[r2SCAN+rVV10] La2AgSnSe5 (#36): occupation n_4d per Ag atom = 9.7, Ag 4d-band center vs. EF (occupied states) = -4.19 eV, occupation n_5d per La atom = 1.8, occupation n_4f per La atom = 0.2, La 4f-band center vs. EF (occupied states) = -2.03 eV, occupation n_5s per Sn atom = 1.6
[r2SCAN] Sc3Ag2Sn4 (#12): occupation n_3d per Sc atom = 1.8, Sc 3d-band center vs. EF (occupied states) = -1.64 eV, occupation n_4d per Ag atom = 9.8, Ag 4d-band center vs. EF (occupied states) = -5.13 eV, occupation n_5s per Sn atom = 1.5, Sn 5s-band center vs. EF (occupied states) = -7.34 eV
[r2SCAN] Rh3Ir3Pt (#148): occupation n_4d per Rh atom = 8.2, Rh 4d-band center vs. EF (occupied states) = -3.17 eV, occupation n_5d per Ir atom = 7.8, Ir 5d-band center vs. EF (occupied states) = -3.82 eV, occupation n_5d per Pt atom = 8.8, Pt 5d-band center vs. EF (occupied states) = -4.27 eV
[r2SCAN] Ti4Co5In (#123): occupation n_5p per In atom = 2.5, In 5p-band center vs. EF (occupied states) = -3.84 eV
[r2SCAN] Gd2Mo3O12 (Pba2): occupation n_2p per O atom = 4.7, centre of gravity of the occupied O 2p states with respect to the top of the valence band = -1.84 eV
[r2SCAN] WNiRh2 (#59): occupation n_5d per W atom = 4.8, W 5d-band center vs. EF (occupied states) = -3.43 eV, occupation n_3d per Ni atom = 8.8, Ni 3d-band center vs. EF (occupied states) = -2.02 eV, occupation n_4d per Rh atom = 8.2, Rh 4d-band center vs. EF (occupied states) = -3.35 eV
[r2SCAN+rVV10] AuGeSb (#5): occupation n_5d per Au atom = 9.6, Au 5d-band center vs. EF (occupied states) = -5.02 eV, occupation n_4s per Ge atom = 1.5, Ge 4s-band center vs. EF (occupied states) = -8.70 eV, occupation n_4p per Ge atom = 2.8, Ge 4p-band center vs. EF (occupied states) = -3.34 eV
[r2SCAN] Ba3Ag2Sn9 (Immm): occupation n_5p per Ba atom = 6.0, Ba 5p-band center vs. EF (occupied states) = -14.47 eV, occupation n_4d per Ag atom = 9.8, Ag 4d-band center vs. EF (occupied states) = -5.12 eV, occupation n_5s per Sn atom = 1.6, Sn 5s-band center vs. EF (occupied states) = -7.28 eV